DFT results

crystal, symmetry, theory, remark, result
barium cadmium tantalate, #164, r²SCAN, -, depth of the self-trapped electron's level 0.85 eV; electron self-trapping energy 0.24 eV
LiNbO3-type ZnSnO3, R3c, HSE, or more, "least vertical distance from the electrons' band to the next, near its edge, in HSE06 3 eV"